Computed values

- initially bare NbN(100), after replacing 2.6 N per nm² by 3 Cl each, 0.78 nm² cell: r2SCAN+rVV10 (remark: from a provisional projection) mean Cl-Nb ICOHP (added Cl bonded to 1 Nb) -5.16 eV, mean Cl-Nb bond order ICOBI (added Cl bonded to 1 Nb) 0.91